{"formula": "InLiK2Br2Cl4", "sg": "P1, triclinic", "xc": "DFT-PBEsol", "elastic Debye temperature θD [K]": 147.0}